DFT results

| Compound | Symmetry | Case | Functional | E_surf [J/m2] |
|---|---|---|---|---|
| Ni4Au2Si7 (51-3) | C2/m, #12 | spin-unpolarized | r²SCAN | 1.5 |